Within an independent-particle absorption spectrum (r²SCAN, shifted to HSE06's gap), LiInSi2O6 pyroxene (gap: HSE06, wavelength: 589, thickness: 500) is found to have a calculated offset of the absorption edge above Eg of 0.23 eV, a refractive index n (λ = 589 nm) of 1.68 and a birefringence at 589 nm of 0.022.